Simulation summary

Calculations on Pd8Ta [#139] with DFT-r2SCAN yield a formation energy of -0.34 eV/atom.
Calculations on Al2ZnSe4 [#166] with DFT (LDA) yield a formation energy of -0.73 eV/atom.
Calculations on VMg2O3 [#71] with LAK (remark: doubtful: it includes the strain energy of another functional's geometry) yield a formation energy of -2.79 eV/atom.
Calculations on GeWS2Se2 [#164] with DFT-r2SCAN (remark: doubtful: it includes the strain energy of another functional's geometry) yield a formation energy of -0.29 eV/atom.
With DFT-HSE06, we obtain for BiNb2S6 [#12] (remark: doubtful: it includes the strain energy of another functional's geometry) a formation energy of -0.70 eV/atom.
Calculations on stannite-type SnHgCu2Te4 with SOGGA yield a formation energy of -0.09 eV/atom.
With DFT-PBEsol, we obtain for GaVMgO4 [#74] a formation energy of -2.36 eV/atom.
Calculations on Pt2Mo3W3 [#115] with PET-OMat-S (machine-learned potential) yield a formation energy of -0.05 eV/atom.
With DFT-r2SCAN, we obtain for KSnTe2 [I4/mcm] a formation energy of -0.66 eV/atom.
With PET-MAD-S 1.6 (machine-learned potential), we obtain for Ga3NAs2 [P3m1] a formation energy of -0.20 eV/atom.
Calculations on Cr3V3Ge2 [#25] with DFT-PBEsol yield a formation energy of -0.34 eV/atom.
With DFT-PBEsol, we obtain for ZnMn6SiN2 [#123] a formation energy of -0.43 eV/atom.